Simulation summary

We ran transition-state theory on r²SCAN+rVV10 with PBEsol's prefactor on an isolated Cu adatom at an Ti-alloyed close-packed step edge on Cu(100) (Ti in alternate edge sites) (remark: this method missed its lab check on barriers; the added element's arrangement is assumed) and found that its jump rate per path parallel to the step at its foot, 25 °C is 23000 s⁻¹, its jump rate per path parallel to the step at its foot, 100 °C is 1e+06 s⁻¹, its jump rate per path parallel to the step at its foot, 250 °C is 7.9e+07 s⁻¹ and its jump rate per path parallel to the step at its foot, 400 °C is 8.7e+08 s⁻¹.